Compound & System & Theory & Remark & ⁷¹Ga C_Q [MHz] \\
\hline
low-density a-InGaZnO$_4$ model with ρ = 5.24 g·cm⁻³ & Ga atom (bonded to 4 O at 1.86 to 1.92 Å), defect-free, quenched sample 2 & LAK on r2SCAN geometries & such values missed their lab check; a learned potential made the glass & 25.6 \\